First-principles data

[rev-vdW-DF2] adsorbed atomic I on Co/Si-terminated, (100)-oriented CoSi predosed with Cl to a coverage of 8.5 × 10¹⁴ atoms/cm², simulation cell of 1.17 nm² in the surface plane (remark: the surface itself rearranges; the layer rearranges into a higher form than its reference, and a lower one may exist): q_ads (Bader) = -0.07 e, work function change upon adsorption, ΔΦ = -0.08 eV, upper end of the adsorbate's harmonic vibrational spectrum = 122 cm^-1
[HSE06] SiO2 on 4H-SiC(1-100), added C atom (bonded to 1 O at 1.18 Å and 1 C at 1.46 Å with an angle of 132°; 1.1 Å into the amorphous SiO2 from the interface) at interstitial C (charge -1; spin moment 1 μB; 1.1 Å into the amorphous SiO2 from the interface) in a stack (remark: one small model of the interface; includes a wider rearrangement of the stack; atoms move off their sites): net charge on C from ground-state IAO population analysis = 0.27 e
[r²SCAN ΔSCF on r²SCAN+rVV10 geometries] Ru(0001), with a full layer of H in fcc hollows, Hf atom (in a molecule with no bond to the surface; bonded to 4 I) of intact adsorbed HfI4, coverage 0.99 per nm² (remark: not checked against measurements; less sure for a transition metal in a compound): hafnium 4f7/2 chemical shift (initial-state part, relative to hafnium bonded to 4 I in HfI4 vapour, after adding the work function of the surface without adsorbates) = 0.09 eV
[HSE06 on r²SCAN geometries] a-In–Ga–Zn–O with cation ratio In:Ga:Zn = 1:1:4, O atom (bonded to 1 In, 1 Ga and 2 Zn; to 1 In, 1 Ga and 1 Zn without the defect; 2.76 Å from the defect) at an O vacancy holding two H (charge 0; as two H on metals; the missing O was bonded to 1 In, 1 Ga and 2 Zn; nearest metals Ga at 1.8 Å, Zn at 2.1 Å, In at 2.4 Å, Zn at 2.6 Å and Ga at 3.3 Å) (remark: such values missed their lab check; a learned potential made the glass; the sign means little, as η is near 1): C_Q(¹⁷O) = -3.77 MHz
[HSE06] α-quartz SiO2, nearest-neighbor V_Si–S_O pair, ground-state structure at each charge state q (remark: depends on the cell's size; not checked against measurements): V_rel (q = 0) = -25.4 Å^3, slope of the defect formation energy versus biaxial strain in the (001) plane (tensile positive) for charge state 0 = 9 meV/%, rate of change of the formation energy with uniaxial-stress tensile strain along [100], q = 0, lowest value over orientations = -80 meV/%, rate of change of the formation energy with uniaxial-stress tensile strain along [100], q = 0, highest value over orientations = 60 meV/%
[ωB97M-V/C-PCM//B3LYP-D4] oxidation of the Al–Sb bond in the AlSb cluster model Al(OH)2(H2O)-SbH2 by H2O2 in aqueous solution, multistep oxidation in 1 M etchant with 3 extra explicit solvent waters (remark: this method missed its lab check; the metal has fewer neighbors than in many solids, so may react far more easily than its film; the metal may hold too few waters; ωB97M-V's barriers on metals are below measured ones): Gibbs free energy of activation ΔG‡ at 25 °C for the greatest climb from the reactants or any previously reached minimum = 40.4 kJ mol⁻¹, log10 k (Eyring, per bond, k in s⁻¹, 25 °C, 1 M etchant) = 5.7
[rev-vdW-DF2] interstitial chlorine just below the titanium (0001) surface, 1.9 Cl nm⁻², minimum-energy subsurface site no deeper than 2.15 Å (remark: magnetic, but relaxed without spin): max. host atom displacement = 0.80 Å, E_strain(host) = 1.83 eV
[HSE06] Ge on Ga's site with added H near the interface of Al2O3 on cation-terminated In0.5Ga0.5As(001), 3.6 Å into the In0.5Ga0.5As from interface 1, its upper cation-terminated (001) face against Al2O3 (remark: one site in one model; the passivant doesn't stay bonded at the defect): net magnetic moment (spin only) in charge state +2 = 0.00 Bohr magnetons